DFT results

compound; symmetry; case; method; direction-averaged hole mass m_h (harmonic mean) [m_e]; E(ε) − E(0) [meV per atom]; mean biaxial stress (tension positive) [GPa]
LiCuS; P63/mmc; biaxial ε_∥ = +1%, (0001) plane; PBE+D3; 0.295; 2.242; 2.441